DFT results

We ran scalar-relativistic r²SCAN on the He + Ta system (two neutral atoms in free space) (in the lowest electronic state located) and found that its energy difference ΔE between the second-lowest and lowest electronic configurations found at a separation of 2.2 Å is 0.07 eV, its energy difference ΔE between the second-lowest and lowest electronic configurations found at a separation of 2.4 Å is 0.13 eV, its energy difference ΔE between the second-lowest and lowest electronic configurations found at a separation of 2.6 Å is 0.13 eV, its energy difference ΔE between the second-lowest and lowest electronic configurations found at a separation of 2.8 Å is 0.08 eV, its energy difference ΔE between the second-lowest and lowest electronic configurations found at a separation of 3 Å is 0.05 eV and its energy difference ΔE between the second-lowest and lowest electronic configurations found at a separation of 3.25 Å is 0.02 eV.

We ran scalar-relativistic r²SCAN on the Be + Al system (two neutral atoms in free space) (in the lowest electronic state located) and found that its energy difference ΔE between the second-lowest and lowest electronic configurations found at a separation of 0.6 Å is 0.77 eV, its energy difference ΔE between the second-lowest and lowest electronic configurations found at a separation of 0.7 Å is 0.29 eV, its energy difference ΔE between the second-lowest and lowest electronic configurations found at a separation of 0.8 Å is 0.06 eV, its energy difference ΔE between the second-lowest and lowest electronic configurations found at a separation of 0.9 Å is 0.04 eV, its energy difference ΔE between the second-lowest and lowest electronic configurations found at a separation of 1 Å is 0.17 eV and its energy difference ΔE between the second-lowest and lowest electronic configurations found at a separation of 1.1 Å is 0.40 eV.

We ran scalar-relativistic r²SCAN on the Al + Hg system (two neutral atoms in free space) (in the lowest electronic state located) and found that its energy difference ΔE between the second-lowest and lowest electronic configurations found at a separation of 1.2 Å is 0.25 eV, its energy difference ΔE between the second-lowest and lowest electronic configurations found at a separation of 1.3 Å is 0.06 eV, its energy difference ΔE between the second-lowest and lowest electronic configurations found at a separation of 1.4 Å is 0.30 eV, its energy difference ΔE between the second-lowest and lowest electronic configurations found at a separation of 1.5 Å is 0.50 eV, its energy difference ΔE between the second-lowest and lowest electronic configurations found at a separation of 1.6 Å is 0.67 eV and its energy difference ΔE between the second-lowest and lowest electronic configurations found at a separation of 1.8 Å is 0.99 eV.

When the Co + Hf system (two neutral atoms in free space) (in the lowest electronic state located) is calculated with scalar-relativistic r²SCAN, the energy difference ΔE between the second-lowest and lowest electronic configurations found at a separation of 1.5 Å is 0.43 eV, the energy difference ΔE between the second-lowest and lowest electronic configurations found at a separation of 1.6 Å is 0.61 eV, the energy difference ΔE between the second-lowest and lowest electronic configurations found at a separation of 1.8 Å is 0.78 eV and the energy difference ΔE between the second-lowest and lowest electronic configurations found at a separation of 2 Å is 0.53 eV.

When the Mn + Se system (two neutral atoms in free space) (in the lowest electronic state located) is calculated with scalar-relativistic r²SCAN, the energy difference ΔE between the second-lowest and lowest electronic configurations found at a separation of 1.5 Å is 0.55 eV and the energy difference ΔE between the second-lowest and lowest electronic configurations found at a separation of 1.6 Å is 0.78 eV.

When the Co + Xe system (two neutral atoms in free space) (in the lowest electronic state located) is calculated with scalar-relativistic r²SCAN, the energy difference ΔE between the second-lowest and lowest electronic configurations found at a separation of 0.35 Å is 0.06 eV, the energy difference ΔE between the second-lowest and lowest electronic configurations found at a separation of 0.45 Å is 0.30 eV, the energy difference ΔE between the second-lowest and lowest electronic configurations found at a separation of 0.5 Å is 0.35 eV, the energy difference ΔE between the second-lowest and lowest electronic configurations found at a separation of 0.6 Å is 0.98 eV, the energy difference ΔE between the second-lowest and lowest electronic configurations found at a separation of 1.2 Å is 0.30 eV and the energy difference ΔE between the second-lowest and lowest electronic configurations found at a separation of 1.3 Å is 0.23 eV.

We ran scalar-relativistic r²SCAN on the Mo + Pd system (two neutral atoms in free space) (in the lowest electronic state located) and found that its energy difference ΔE between the second-lowest and lowest electronic configurations found at a separation of 0.7 Å is 0.43 eV, its energy difference ΔE between the second-lowest and lowest electronic configurations found at a separation of 0.8 Å is 0.78 eV, its energy difference ΔE between the second-lowest and lowest electronic configurations found at a separation of 0.9 Å is 0.64 eV, its energy difference ΔE between the second-lowest and lowest electronic configurations found at a separation of 1 Å is 0.44 eV, its energy difference ΔE between the second-lowest and lowest electronic configurations found at a separation of 1.1 Å is 0.09 eV and its energy difference ΔE between the second-lowest and lowest electronic configurations found at a separation of 1.2 Å is 0.06 eV.

When the Ar + I system (two neutral atoms in free space) (in the lowest electronic state located) is calculated with scalar-relativistic r²SCAN, the energy difference ΔE between the second-lowest and lowest electronic configurations found at a separation of 1.2 Å is 0.05 eV, the energy difference ΔE between the second-lowest and lowest electronic configurations found at a separation of 1.3 Å is 0.77 eV, the energy difference ΔE between the second-lowest and lowest electronic configurations found at a separation of 2.8 Å is 0.62 eV, the energy difference ΔE between the second-lowest and lowest electronic configurations found at a separation of 3 Å is 0.37 eV, the energy difference ΔE between the second-lowest and lowest electronic configurations found at a separation of 3.25 Å is 0.19 eV and the energy difference ΔE between the second-lowest and lowest electronic configurations found at a separation of 3.5 Å is 0.09 eV.

We ran scalar-relativistic r²SCAN on an isolated pair of neutral Sc and Sr atoms (lowest electronic state found) and found that its energy difference ΔE between the second-lowest and lowest electronic configurations found at a separation of 0.3 Å is 0.06 eV, its energy difference ΔE between the second-lowest and lowest electronic configurations found at a separation of 0.35 Å is 0.03 eV, its energy difference ΔE between the second-lowest and lowest electronic configurations found at a separation of 0.4 Å is 0.48 eV, its energy difference ΔE between the second-lowest and lowest electronic configurations found at a separation of 0.45 Å is 0.48 eV, its energy difference ΔE between the second-lowest and lowest electronic configurations found at a separation of 0.5 Å is 0.55 eV and its energy difference ΔE between the second-lowest and lowest electronic configurations found at a separation of 0.6 Å is 0.43 eV.

We ran scalar-relativistic r²SCAN on the Sn + Te system (two neutral atoms in free space) (in the lowest electronic state located) and found that its energy difference ΔE between the second-lowest and lowest electronic configurations found at a separation of 0.7 Å is 0.61 eV, its energy difference ΔE between the second-lowest and lowest electronic configurations found at a separation of 0.8 Å is 0.21 eV and its energy difference ΔE between the second-lowest and lowest electronic configurations found at a separation of 0.9 Å is 0.53 eV.

We ran scalar-relativistic r²SCAN on the Ca + Ca system (two neutral atoms in free space) (in the lowest electronic state located) and found that its energy difference ΔE between the second-lowest and lowest electronic configurations found at a separation of 0.5 Å is 0.09 eV, its energy difference ΔE between the second-lowest and lowest electronic configurations found at a separation of 0.6 Å is 0.72 eV, its energy difference ΔE between the second-lowest and lowest electronic configurations found at a separation of 0.7 Å is 0.84 eV, its energy difference ΔE between the second-lowest and lowest electronic configurations found at a separation of 0.8 Å is 0.53 eV, its energy difference ΔE between the second-lowest and lowest electronic configurations found at a separation of 1 Å is 0.51 eV and its energy difference ΔE between the second-lowest and lowest electronic configurations found at a separation of 1.1 Å is 0.26 eV.

We ran scalar-relativistic r²SCAN on the Ar + W system (two neutral atoms in free space) (in the lowest electronic state located) and found that its energy difference ΔE between the second-lowest and lowest electronic configurations found at a separation of 0.9 Å is 0.99 eV, its energy difference ΔE between the second-lowest and lowest electronic configurations found at a separation of 1 Å is 0.60 eV, its energy difference ΔE between the second-lowest and lowest electronic configurations found at a separation of 1.1 Å is 0.61 eV, its energy difference ΔE between the second-lowest and lowest electronic configurations found at a separation of 1.2 Å is 0.02 eV, its energy difference ΔE between the second-lowest and lowest electronic configurations found at a separation of 1.3 Å is 0.14 eV and its energy difference ΔE between the second-lowest and lowest electronic configurations found at a separation of 1.4 Å is 0.61 eV.

When the Cl + Au system (two neutral atoms in free space) (in the lowest electronic state located) is calculated with scalar-relativistic r²SCAN, the energy difference ΔE between the second-lowest and lowest electronic configurations found at a separation of 0.3 Å is 0.84 eV, the energy difference ΔE between the second-lowest and lowest electronic configurations found at a separation of 0.35 Å is 0.67 eV, the energy difference ΔE between the second-lowest and lowest electronic configurations found at a separation of 0.4 Å is 0.59 eV, the energy difference ΔE between the second-lowest and lowest electronic configurations found at a separation of 0.45 Å is 0.88 eV, the energy difference ΔE between the second-lowest and lowest electronic configurations found at a separation of 0.5 Å is 0.97 eV and the energy difference ΔE between the second-lowest and lowest electronic configurations found at a separation of 0.7 Å is 0.65 eV.

We ran scalar-relativistic r²SCAN on the C + Ru system (two neutral atoms in free space) (in the lowest electronic state located) and found that its energy difference ΔE between the second-lowest and lowest electronic configurations found at a separation of 0.15 Å is 0.24 eV, its energy difference ΔE between the second-lowest and lowest electronic configurations found at a separation of 0.2 Å is 0.42 eV, its energy difference ΔE between the second-lowest and lowest electronic configurations found at a separation of 1.1 Å is 0.77 eV, its energy difference ΔE between the second-lowest and lowest electronic configurations found at a separation of 1.2 Å is 0.49 eV, its energy difference ΔE between the second-lowest and lowest electronic configurations found at a separation of 1.3 Å is 0.25 eV and its energy difference ΔE between the second-lowest and lowest electronic configurations found at a separation of 1.4 Å is 0.04 eV.

When the Nb + Ba system (two neutral atoms in free space) (in the lowest electronic state located) is calculated with scalar-relativistic r²SCAN, the energy difference ΔE between the second-lowest and lowest electronic configurations found at a separation of 1.6 Å is 0.27 eV, the energy difference ΔE between the second-lowest and lowest electronic configurations found at a separation of 1.8 Å is 0.19 eV, the energy difference ΔE between the second-lowest and lowest electronic configurations found at a separation of 2 Å is 0.01 eV, the energy difference ΔE between the second-lowest and lowest electronic configurations found at a separation of 2.2 Å is 0.23 eV, the energy difference ΔE between the second-lowest and lowest electronic configurations found at a separation of 2.4 Å is 0.30 eV and the energy difference ΔE between the second-lowest and lowest electronic configurations found at a separation of 2.6 Å is 0.23 eV.

When the P + Nb system (two neutral atoms in free space) (in the lowest electronic state located) is calculated with scalar-relativistic r²SCAN, the energy difference ΔE between the second-lowest and lowest electronic configurations found at a separation of 1.1 Å is 0.36 eV, the energy difference ΔE between the second-lowest and lowest electronic configurations found at a separation of 1.2 Å is 0.18 eV, the energy difference ΔE between the second-lowest and lowest electronic configurations found at a separation of 1.3 Å is 0.35 eV, the energy difference ΔE between the second-lowest and lowest electronic configurations found at a separation of 1.4 Å is 0.34 eV, the energy difference ΔE between the second-lowest and lowest electronic configurations found at a separation of 1.5 Å is 0.15 eV and the energy difference ΔE between the second-lowest and lowest electronic configurations found at a separation of 1.6 Å is 0.24 eV.